DFT results

compound & case & method & remark & result \\
\hline
a free-standing (011) film of 7 cation layers cut from monoclinic (P21/c) ZrO2 & bare & HSE06 on r2SCAN+rVV10 geometries & not checked against measurements & surface energy (mean of both faces) 1.62 J m-2; energy with respect to the bulk monoclinic (P21/c) phase 549.3 meV per cation; abs(E$_{vac}$(top face) − E$_{vac}$(bottom face)) 0.41 eV \\
vacuum-separated Hf$_{0.5}$Zr$_{0.5}$O$_{2}$ (100) slab containing 6 cation planes and constructed from the nonpolar orthorhombic structure (space group Pbcn) & indexed with a = 4.9 Å, b = 5.7 Å, c = 5.2 Å, alternating Hf/Zr planes, +3% in-plane biaxial strain, unpassivated & r2SCAN+rVV10 & not checked against measurements & surface energy (mean of both faces, relative to the equally strained crystal) 1.98 J m-2; total energy minus that of the strain-free bulk P21/c structure 811.3 meV per cation; ΔE$_{bulk}$ of the parent crystal at the same strain vs. the strain-free m-phase (P21/c) 163.5 meV per cation; abs(E$_{vac}$(top face) − E$_{vac}$(bottom face)) 0.00 eV \\
isolated slab with 5 metal-atom layers built from bulk P42/nmc HfO$_{2}$ in the (101) orientation & indices based on a 3.6 × 3.6 × 5.2 Å unit cell, +3% in-plane biaxial strain, no adsorbates, symmetry imposed & one-shot HSE06 on r2SCAN+rVV10 orbitals and geometries & not checked against measurements; keeps its phase only while its symmetry is held & surface energy (mean of both faces, relative to the equally strained crystal) 1.44 J m-2; total energy minus that of the strain-free bulk P21/c structure 614.7 meV per cation \\